{"compound": "Si(100)(2×1) saturated with one NH2/H pair per dimer (all NH2 on one side of the row)", "system": "reaction N-H* + MoOCl4 → N-MoOCl3* + HCl, 1.18 nm² supercell", "method": "r2SCAN+rVV10", "bond distance of the new Mo-N bond in the final state [Å]": 1.93}
{"compound": "θ-TaN(0001) slab with a complete layer of NH sitting where the next N atoms would be", "system": "reaction N-H* + MoCl5 → N-MoCl4* + HCl, 0.89 nm² supercell", "method": "r2SCAN+rVV10", "bond distance of the new Mo-N bond in the final state [Å]": 1.81}
{"compound": "NH2-terminated α-cristobalite SiO2(101) (4.9 NH2/nm²)", "system": "reaction N-H* + MoOCl4 → N-MoOCl3* + HCl, 1.63 nm² supercell", "method": "r2SCAN+rVV10", "remark": "the slab has a lower form; the surface is metastable, as it has a lower form", "bond distance of the new Mo-N bond in the final state [Å]": 1.91}